Calculated properties

Cd2Hf2Pt3 (Cm, no. 8); DFT-PBEsol (remark: doubtful: it relaxed to a cell whose proportions differ from the given one's by over 8%); density of states within about 0.4 eV of the Fermi level 0.479 states/eV per atom
TaSi2 (P3212), Bi substituting for Si, 1 in 18; hybrid DFT (HSE06); density of states within about 0.4 eV of the Fermi level 0.244 states/eV per atom
2H-tantalum disulfide (P6_3/mmc, no. 194), carbon substituting for sulfur, 1/16 substitution; HSE06+D3(BJ); density of states within about 0.4 eV of the Fermi level 0.340 states/eV per atom
Sr2AuAg3Al4 (C222), In substituting for Al (site 2 of 3), 1 in 12; r2SCAN+SOC; density of states within about 0.4 eV of the Fermi level 0.449 states/eV per atom
Ir5Ti (Cmmm, no. 65), neutral iridium-on-titanium antisite, supercell of 36 atoms; hybrid DFT (HSE06); density of states within about 0.4 eV of the Fermi level 0.635 states/eV per atom
PtSTe3Ti (P3m1, no. 156); r2SCAN+D3(BJ); density of states within about 0.4 eV of the Fermi level 0.530 states/eV per atom; spin polarisation near the Fermi level 27.93 %; largest spin moment on one atom 0.216 μB
Mg2Pt3Sc3 (P6_3/mcm, no. 193), cobalt substituting for platinum, 1/12 substitution; DFT-PBEsol; density of states within about 0.4 eV of the Fermi level 0.711 states/eV per atom
AlAu6Y (C2/m, no. 12), neutral gold-on-yttrium antisite, supercell of 32 atoms; DFT (r2SCAN); density of states within about 0.4 eV of the Fermi level 0.295 states/eV per atom